1. K2Ni3F8 (space group C2/m): r2SCAN+U highest zone-centre vibrational wavenumber excluding the longitudinal-optical (LO) shift 442 cm-1, strength of the most intense infrared absorption line normalised to the summed strength of all lines 20 %, integrated intensity of the strongest infrared band 440 km/mol per formula unit, ΣI_IR/V (all modes) 11.39 km/mol per Å³, frequency ω of the phonon with the highest infrared intensity 343 cm-1
2. monoclinic NiTeO4 (space group #14): r2SCAN+U highest zone-centre vibrational wavenumber excluding the longitudinal-optical (LO) shift 767 cm-1, strength of the most intense infrared absorption line normalised to the summed strength of all lines 16 %, integrated intensity of the strongest infrared band 629 km/mol per formula unit, ΣI_IR/V (all modes) 60.81 km/mol per Å³